[Ru(CN)(H2O)5]2+ in water, octahedral, doublet, ligand bound by 1 C; ligand, in any protonation state: cyanide / B3LYP-D4/C-PCM with 12 explicit outer waters / mean bond length from Ru to the ligand's C 1.959 Å / mean bond length from Ru to water 2.069 Å / number of hydrogen bonds donated to the outer waters 10 / number of hydrogen bonds accepted from the outer waters 2